Calculated properties

r²SCAN run on BaCu4O5 (P4/m, #83) finished: net moment = 0.00 μB per atom
r²SCAN run on YThCrCoSi4(103) surface (Pmmn, #59) finished: surface energy = 1.54 J/m²
r²SCAN run on Ba3MgO4 (P4/nmm) finished: volume = 18.2 Å³ per atom
r²SCAN run on CsCl-type VMn finished: bulk modulus = 89 GPa
r²SCAN run on Gd2ZrO5 (Cmcm, #63) finished: energy of formation = -3.70 eV per atom
PET-MAD, harmonic, on a structure that the potential relaxed and DFT didn't run on Hf2CO2 (P21/m) finished: lowest optical phonon at Γ (negative if imaginary) by a learned potential = 22 cm⁻¹, highest phonon at Γ without the LO shift by a learned potential = 698 cm⁻¹, lowest phonon among the waves that double the cell (negative if imaginary) by a learned potential = 10 cm⁻¹, most imaginary phonon (negative, or 0 if there is none) by a learned potential = 0 cm⁻¹, top of the phonon spectrum by a learned potential = 731 cm⁻¹, mean phonon frequency by a learned potential = 359 cm⁻¹
r²SCAN run on Sc3S4 (Cmmm, #65) finished: energy of formation = -2.21 eV per atom
diffusion Monte Carlo on cohesion (with LDA's fixed nodes, against r2SCAN+rVV10) run on cristobalite-type BAsO4 (I-4, #82) finished: correction by diffusion Monte Carlo to the cohesive energy = -0.05 eV per atom
r2SCAN+U run on MnSiO3 (R-3, #148) finished: bulk modulus = 203 GPa [measured: MnSiO3 (clinopyroxene P21/c): bulk modulus 102 GPa]
r²SCAN run on L12 Ni3Pd (Pm-3m) finished: energy of formation = 0.04 eV per atom
HSE run on anti-Ruddlesden–Popper Ba4As2O (I4/mmm) finished: calculated band gap = 1.23 eV
r²SCAN run on Tl6Ba6Hf4IrTa7O36 (R-3m, #166) finished: energy of formation = -2.87 eV per atom
r2SCAN+U run on AlMo5O9 (P-3, #147) finished: density = 6.34 g/cm³, energy above competing phases = 24 meV/atom
r2SCAN+U run on Fe3TiO6 (Pna21, #33) finished: bulk modulus = 168 GPa
r²SCAN run on Nb3Mn5Al2 (I4/m, #87) finished: energy of formation = -0.16 eV per atom
r²SCAN run on Mn3Ir4Ge (P-6m2, #187) finished: volume = 14.1 Å³ per atom